Calculated properties

hydroxylated w-ZnO(0001) with a bridging OH coverage of 5.6 nm⁻², surface Zn atom (bonded to 3 O, and to C of the adsorbate; 1.0 Å below the adsorbate-free surface's top heavy atom) beside reacted ZnEt2 (split into C2H5Zn (on O) and C2H5 (on Zn)), adsorbate coverage of 0.92 per nm²; r²SCAN ΔSCF on r²SCAN+rVV10 geometries (remark: its lab check passed, but had no case like this; the slab has an unscreened polarization field; other products may be lower); final-state contribution to the Zn 2p3/2 core-level shift relative to the substrate peak: -0.26 eV
3C-silicon carbide, Ag substitutional on Si, N↑ − N↓ equivalent to 2 μB at q = -1 and 1 μB at q = -2; HISS (remark: the spin is unsure; such barriers missed their lab check, and real ones can be far lower); Marcus electron-capture barrier, q = -1: 0.01 eV
hydroxyl-terminated monoclinic HfO2(-111) with 2.3 terminal and 2.3 bridged OH per nm², band of the Hf-O stretch of OH bonded to two Hf (mixed with the antisymmetric W-F stretch of F bonded to Hf and W; antisymmetric Hf-O stretch of O bonded to three Hf and W; the lower in wavenumber of 2 such; one mode per cell) at the reacting site after the step O-H* + WF6 → O-WF5* + HF, cell area 1.3 nm²; PBEsol (remark: other bonds also changed, which the equation doesn't show; the product may have lower forms); bond length averaged over the stretching bonds: 2.139 Å
zircon-type hafnium silicate, interstitial Pt (Pt_i) diffusion, path: the lowest for long-range travel along one line, charge +2; r2SCAN (remark: not checked against measurements); lowest eigenvalue of the saddle-point elastic dipole tensor relative to the orientation-averaged ground state (positive for lattice expansion): -3.4 eV; second-largest eigenvalue of the migration dipole tensor P_sad − ⟨Pgs⟩, ground state averaged over its orientations, positive sign for dilation: 0.7 eV; largest principal value of the saddle-point elastic dipole tensor relative to the orientationally averaged ground-state dipole tensor (positive for lattice expansion): 3.0 eV
cubic Sc2O3 (Ia-3), F on O's site, net spin 0 μB at charge +1 and 1 μB at charge 0; DD-r²SCAN (remark: such values missed their lab check); Franck–Condon energy EFC in final charge state +1, from the ground-state geometry of initial charge state 0: 1.41 eV; Huang–Rhys factor on the q = +1 potential energy surface, starting from the q = 0 structure: 29; effective phonon frequency ħΩ for charge state +1 in the +1/0 configuration coordinate diagram: 44 meV; effective phonon frequency ħΩ for charge state 0 in the +1/0 configuration coordinate diagram: 42 meV; emission linewidth at 0 K for hole capture by the 0 charge state: 0.64 eV
amorphous In-Ga oxide (In:Ga = 2:1), Ga atom (bonded to 5 O; 2.36 Å from the defect) at an O vacancy with one H 4.1 Å away (charge -1; as H on metal; the missing O was bonded to 1 In and 2 Ga; the metals nearest to the vacant site are In at 1.6 Å, In at 1.6 Å, In at 2.9 Å, In at 3.2 Å and Ga at 3.5 Å); HSE06 on r²SCAN geometries (remark: such values missed their lab check; a learned potential made the glass; metals trap two of the electrons, and in HSE06 such forms are almost never as stable as charge +1); C_Q(⁷¹Ga): 18.9 MHz
Si3H8* dissociation to SiH3SiH2SiH2* + H* on the Si-terminated (011) surface of MnP-type RhSi, axes ordered b < a < c, with a precoverage of 12.6 Si per nm², surface cell area 1.58 nm²; optB88-vdW//rev-vdW-DF2 (remark: the same calculation in rev-vdW-DF2 missed its lab check on clean surfaces' barriers; the search may have missed a lower arrangement of the layer; the clean surface was searched harder than the layer; it binds differently on the clean surface); change in transition-state energy from the clean surface, with both energies relative to the gas: 0.55 eV
clean (-111)-oriented monoclinic ZrO2 surface, Cl atom (bonded to Si, and to Zr of the surface) of intact adsorbed SiH2Cl2, adsorbate coverage of 0.75 per nm²; HSE06 ΔSCF on r²SCAN+rVV10 geometries (remark: not checked against measurements; at best metastable, as a reacted form is lower); Cl 2p3/2 binding energy minus that of Cl bonded to Si in gaseous SiH2Cl2: -1.99 eV
non-crystalline In–Ga–Zn oxide with [In]:[Ga]:[Zn] = 1:2:1, O vacancy holding two H (charge +2); r2SCAN (remark: not checked against measurements; a learned potential made the glass; with the core hole its sign may differ; some sites include a lasting rearrangement of the glass); 1σ scatter of initial-state O 1s core-level binding-energy shifts over 8 sites, each averaged over the O (excluding hydroxyl O) within 4 Å of the defect, with respect to the same atoms in the defect-free structure: 0.09 eV
gas-phase abstraction reaction of Cl atoms with Ga(C2H5)3 to give Ga(CH3CH)(C2H5)2 and HCl; transition-state theory with Eckart tunneling on ωB97M-V//ωB97X-D3(BJ) (remark: in ωB97M-V at 300 °C it's limited by collisions, so only an upper bound; overstated, as the saddle lies below the reactants; the pair may be trapped as a complex); log₁₀ of the rate coefficient in cm³ molecule⁻¹ s⁻¹ at 100 °C in the high-pressure limit: -9.4; log₁₀ of the rate coefficient in cm³ molecule⁻¹ s⁻¹ at 200 °C in the high-pressure limit: -9.3; log₁₀ of the rate coefficient in cm³ molecule⁻¹ s⁻¹ at 300 °C in the high-pressure limit: -9.3; log₁₀ of the rate coefficient in cm³ molecule⁻¹ s⁻¹ at 400 °C in the high-pressure limit: -9.3
SiH3CH3* → SiH2CH3* + H* step on Si-terminated CoSi2(111) at an acetylacetonate (acac) precoverage of 3.4 nm⁻², 1.49 nm² cell, acac: acetylacetonate; rev-vdW-DF2 (remark: this method missed its lab check on clean surfaces' barriers; the layer has a lower arrangement that the search missed); Ea,app (from the gas-phase reactant): 0.87 eV
Al3Sc (scandium trialuminide) (Pm-3m, No. 221), random substitution of scandium by argon, concentration 12% on the scandium sublattice, 2.9 per 100 sites overall; PBEsol; ρ: 3.02 g/cm^3; volumetric strain with respect to the ideal crystal with an equal number of sites (error bar of at least 0.5 percentage points): 1.7 %
amorphous InGaZnO4 with a surface OH density of 6.9 nm⁻², band of the rock of CH3 bonded to Ga (the higher in wavenumber of 2 such; 2 modes per cell) at the reacting site before the step O-GaMe2* + H2O → O-GaMe(OH)* + CH4 (earlier: GaMe3 binds at O-H and loses Me as CH4), cell area 1.2 nm²; rev-vdW-DF2 (remark: such values missed their lab check in r2SCAN+rVV10; one small patch, and a learned potential made the glass); ω_harm (intensity-weighted mean): 739 cm^-1
amorphous In-Ga oxide (In:Ga = 1:5), O atom (bonded to 3 Ga; 2.48 Å from the defect) at an O vacancy holding two H (charge 0; as two H on metals; the missing O was bonded to 1 In and 2 Ga; nearest metals Ga at 2.0 Å, In at 2.0 Å, Ga at 2.4 Å, Ga at 3.0 Å and Ga at 3.2 Å); r2SCAN (remark: such values missed their lab check; a learned potential made the glass); ¹⁷O quadrupolar coupling constant C_Q: 4.17 MHz; quadrupolar asymmetry parameter ηQ: 0.20
gaseous InClI, name: chloroiodoindium; binary-encounter-Bethe (BEB) theory on G0W0 levels//ωB97X-D3(BJ) (remark: not checked against measurements); energy of the electron-impact ionisation cross-section maximum: 61 eV
amorphous In-Ga-Zn oxide (In:Ga:Zn = 5:1:6), O atom (bonded to 1 In, 1 Ga and 1 Zn; 3.25 Å from the defect) at an O vacancy holding two H (charge 0; as one H on metal and a hydroxyl; the missing O was bonded to 2 In and 1 Ga; nearest metals Ga at 1.9 Å, In at 2.3 Å, In at 2.5 Å, Zn at 3.2 Å and Zn at 3.8 Å); LAK on r²SCAN geometries (remark: such values missed their lab check; a learned potential made the glass; it may ionize in a larger cell); ¹⁷O quadrupolar coupling constant C_Q: 3.50 MHz